formula; symmetry; system; theory; remark; result
Ca₇Bi₃O₂; I4/mmm, no. 139; lattice fixed to that of Sr₇Bi₃O₂; r²SCAN; -; "near-Fermi-level density of states (DOS, window half-width ≈ 0.4 eV) 0.492 states/eV per atom; GH 13.65 GPa; E_Hill 32.33 GPa; C11 33.78 GPa; C12 10.82 GPa; C13 12.06 GPa"
BaCuCrAs2; I-4m2; spins parallel; r²SCAN; -; "near-Fermi-level density of states (DOS, window half-width ≈ 0.4 eV) 0.384 states/eV per atom; spin polarisation near the Fermi level 95.50 %; highest spin moment of any atom 3.072 μ_B"
Ni₁₂AlAs₃; P4/mmm, no. 123; -; r²SCAN+rVV10; -; near-Fermi-level density of states (DOS, window half-width ≈ 0.4 eV) 0.752 states/eV per atom
FeCoPd₄Cu₁₀; C2/m, no. 12; -; r²SCAN; -; "near-Fermi-level density of states (DOS, window half-width ≈ 0.4 eV) 0.517 states/eV per atom; spin polarisation near the Fermi level -35.33 %; highest spin moment of any atom 3.135 μ_B"
Nb₂WTiO₈; Cmmm, no. 65; -; PBEsol+SOC; -; near-Fermi-level density of states (DOS, window half-width ≈ 0.4 eV) 0.431 states/eV per atom
Ba₃HfZr₂As₆; C2/m, no. 12; lattice fixed to that of Ba₃HfZr₂P₆; r²SCAN; -; "near-Fermi-level density of states (DOS, window half-width ≈ 0.4 eV) 0.165 states/eV per atom; GH 47.41 GPa; E_Hill 121.4 GPa; Poisson's ratio (Hill) 0.280; polycrystalline longitudinal sound velocity 4.776 km s⁻¹; isotropic aggregate VS 2.639 km s⁻¹"
Na3Cu3Zn2NiO6; P31m; -; GGA-PBEsol; -; "near-Fermi-level density of states (DOS, window half-width ≈ 0.4 eV) 0.460 states/eV per atom; spin polarisation near the Fermi level -45.38 %; highest spin moment of any atom 1.194 μ_B"
GeAs₂S₂Te₂; Pmm2, no. 25; -; TM; -; near-Fermi-level density of states (DOS, window half-width ≈ 0.4 eV) 0.284 states/eV per atom
Ir₃RuTe₈; R3̄, no. 148; -; revTPSS; -; near-Fermi-level density of states (DOS, window half-width ≈ 0.4 eV) 0.622 states/eV per atom
Lu₂Co₃NiSi₄; I2₁2₁2₁, no. 24; -; HSE; -; near-Fermi-level density of states (DOS, window half-width ≈ 0.4 eV) 0.365 states/eV per atom
Ca₃Ta₂O₃S₄; P6₃, no. 173; -; GGA-PBEsol; doubtful: the average over energy may be far from the value at the Fermi level itself, and can even change the other way; near-Fermi-level density of states (DOS, window half-width ≈ 0.4 eV) 0.274 states/eV per atom
Ru₂Ir₉Co; P4/mmm, no. 123; +2.4% (001) biaxial strain, out-of-plane dimension fixed; r²SCAN; -; "near-Fermi-level density of states (DOS, window half-width ≈ 0.4 eV) 0.914 states/eV per atom; spin polarisation near the Fermi level -3.02 %"
W₃ZrS₇Te; P3m1, no. 156; -; HSE06+D3(BJ); -; near-Fermi-level density of states (DOS, window half-width ≈ 0.4 eV) 0.104 states/eV per atom
FeGa₄Al; I4/mcm, no. 140; +2% strain applied along the [110] axis; r²SCAN; -; "near-Fermi-level density of states (DOS, window half-width ≈ 0.4 eV) 0.397 states/eV per atom; spin polarisation near the Fermi level -33.31 %; highest spin moment of any atom 1.603 μ_B"
Ni₂GeS₄; Fd3̄m, no. 227; (001) in-plane biaxial strain of -3%; GGA-PBEsol; -; "near-Fermi-level density of states (DOS, window half-width ≈ 0.4 eV) 0.629 states/eV per atom; avg. in-plane stress (+ = tension) -1.183 GPa"
Ti₈Si₂C₃N; Cm, no. 8; shear strain of +3% between the [001] and [010] directions; r²SCAN; -; "near-Fermi-level density of states (DOS, window half-width ≈ 0.4 eV) 0.442 states/eV per atom; E_strained − E_unstrained 5.375 meV atom⁻¹; shear stress component 4.593 GPa"
TiNb11; Immm; -; BLYP; -; near-Fermi-level density of states (DOS, window half-width ≈ 0.4 eV) 1.463 states/eV per atom
Sn₅SiGe₆; P3m1, no. 156; (0001) in-plane biaxial strain of -2%; GGA-PBEsol; -; "near-Fermi-level density of states (DOS, window half-width ≈ 0.4 eV) 0.102 states/eV per atom; E_strained − E_unstrained 9.372 meV atom⁻¹; avg. in-plane stress (+ = tension) -2.728 GPa"
LuPdAl; Pnma, no. 62; -; GGA-PBEsol; -; near-Fermi-level density of states (DOS, window half-width ≈ 0.4 eV) 0.478 states/eV per atom
C₈H₈O₂Te₂; P1̄, no. 2; under 3 GPa; optB88-vdW; -; near-Fermi-level density of states (DOS, window half-width ≈ 0.4 eV) 0.091 states/eV per atom
MnRhGa; Pnma, no. 62; -; GGA-PBEsol; not the ground state; "near-Fermi-level density of states (DOS, window half-width ≈ 0.4 eV) 0.682 states/eV per atom; spin polarisation near the Fermi level -4.77 %; GH 63.27 GPa; E_Hill 166.4 GPa; highest spin moment of any atom 3.025 μ_B; Poisson's ratio (Hill) 0.315"
V2Sn3S10; C2/m; -; rVV10; -; near-Fermi-level density of states (DOS, window half-width ≈ 0.4 eV) 0.473 states/eV per atom
La₄OsRhFe₂Si₈; Cm, no. 8; (001) in-plane biaxial strain of +0.5%; r²SCAN; -; "near-Fermi-level density of states (DOS, window half-width ≈ 0.4 eV) 0.463 states/eV per atom; E_strained − E_unstrained 0.676 meV atom⁻¹; avg. in-plane stress (+ = tension) 1.219 GPa"
Ca₄Ir₂RhPtN₄; Fmmm, no. 69; -; TPSS; -; near-Fermi-level density of states (DOS, window half-width ≈ 0.4 eV) 0.344 states/eV per atom
Ba₄Zn₆TlCdSn₈; I4̄2m, no. 121; -; HSE03; -; near-Fermi-level density of states (DOS, window half-width ≈ 0.4 eV) 0.256 states/eV per atom
U₄Te₃O₄; I4/mmm, no. 139; -; PBEsol+U; doubtful; "near-Fermi-level density of states (DOS, window half-width ≈ 0.4 eV) 0.604 states/eV per atom; spin polarisation near the Fermi level 88.87 %"
CaPdPb4; Cmcm; -; LDA; -; near-Fermi-level density of states (DOS, window half-width ≈ 0.4 eV) 0.491 states/eV per atom
CuPTe₃; P4₂/mnm, no. 136; -; GGA-PBEsol; -; near-Fermi-level density of states (DOS, window half-width ≈ 0.4 eV) 0.498 states/eV per atom
YSe₅; Cmcm, no. 63; -; optB88-vdW; -; near-Fermi-level density of states (DOS, window half-width ≈ 0.4 eV) 0.494 states/eV per atom
Mo₃ReSe₄Te₄; Pm, no. 6; -0.5% strain applied along the [010] axis; rev-vdW-DF2; -; "near-Fermi-level density of states (DOS, window half-width ≈ 0.4 eV) 0.259 states/eV per atom; E_strained − E_unstrained 0.197 meV atom⁻¹; uniaxial normal stress (compression negative) -0.652 GPa"
AgMnSnSe₄; Imma, no. 74; -; AM05; -; "near-Fermi-level density of states (DOS, window half-width ≈ 0.4 eV) 0.381 states/eV per atom; spin polarisation near the Fermi level -14.33 %; highest spin moment of any atom 2.916 μ_B"
HfZr₄Se₅Te₅; P3m1, no. 156; +1.5% strain applied along the [11̄00] axis; rev-vdW-DF2; -; "near-Fermi-level density of states (DOS, window half-width ≈ 0.4 eV) 0.290 states/eV per atom; E_strained − E_unstrained 1.437 meV atom⁻¹; uniaxial normal stress (compression negative) 1.137 GPa"